r2SCAN+rVV10 run on ordered Sn0.5Si1.5O3 (R3, rhombohedral) finished: E_form = -1.90 eV per atom